First-principles data

We ran PBEsol on Li2Ti3O6 [Fddd, orthorhombic] and found that its magnetization M is 0.0 μ_B/atom.

We ran HSE06 on C4H6N10 [P2_1/c, monoclinic] and found that its calculated bandgap energy is 5.3 eV.

When K2BeF4 [Pnma] is calculated with HSE06, the calculated smallest direct gap is 9.45 eV.

When Mg2Si5N8 [Cc] is calculated with r2SCAN, the crystal density is 2.97 g cm⁻³, the formation energy ΔEcp relative to the most competing phases is 56 meV per atom and the cohesive energy (E_coh) is 5.61 eV/atom.